Simulation summary

Calculations on tetragonal ordered Ta0.4Nb0.6 [I4/mmm] with r2SCAN+SOC yield a calculated band gap of 0.0 eV.
With HSE06+D3(BJ), we obtain for HfZrSe2Te2 [C2/m] a calculated band gap of 0.0 eV.
Calculations on trigonal ordered VS0.8Se1.2 [P3m1] (uniaxial strain ∥ [1-100]: -2.4%) with HSE06+D3(BJ) yield a calculated band gap of 0.0 eV.
With HSE06 hybrid DFT, we obtain for orthorhombic Si7C [Pmm2] (at the lattice parameters of Ge7C) a calculated band gap of 0.5 eV.
Calculations on trigonal GeSi10C5 [P3m1] (at a pressure of 4 GPa) with HSE06 hybrid DFT yield a calculated band gap of 0.0 eV.
Calculations on Cd3Pb2Se4Te [R3m] with HSE06 hybrid DFT yield a calculated band gap of 1.0 eV.
Calculations on monoclinic Pb2HgS2Te [Cm] with DFT-LDA yield a calculated band gap of 0.3 eV.
Calculations on orthorhombic Bi2TeO6 [Aea2] with TASK yield a calculated band gap of 2.4 eV.
With N12-SX, we obtain for hexagonal Pd2Se [P63/mmc] (at the lattice parameters of Pd2Te) a calculated band gap of 0.0 eV. Measurements on unstrained Pd2Se (phase not stated) find a band gap of 0 eV (a metal, no gap).
Calculations on CO2-I with HISS yield a calculated band gap of 9.6 eV.
Calculations on tetragonal CdAc2O4 [I4/mmm] with N12 yield a calculated band gap of 1.1 eV.
With DD-r2SCANH, we obtain for CsRbCa2Bi2 [P4mm] a calculated band gap of 1.9 eV.
With HSE06 hybrid DFT, we obtain for trigonal Hg2Cd4S3Se3 [P3m1] ((0001) biaxial strain, ε = +1.6%) a calculated band gap of 1.0 eV.
With HSE06@PBE, we obtain for orthorhombic ordered GaP0.2As0.8 [Imm2] a calculated band gap of 1.5 eV. Experimentally, GaP0.2As0.8 (alloy, F-43m) has a band gap of 1.67 eV (polycrystal, 1e+17 carriers per cm³, 300 K, direct, electroreflectance).
With WC, we obtain for orthorhombic C4H16Cl6N2Pt [Immm] (under uniaxial strain of -2.4% in the [100] direction, other dimensions fixed) a calculated band gap of 2.1 eV.
Calculations on hexagonal Sc3SnN2 [P63/mmc] with HSE06 hybrid DFT yield a calculated band gap of 0.0 eV.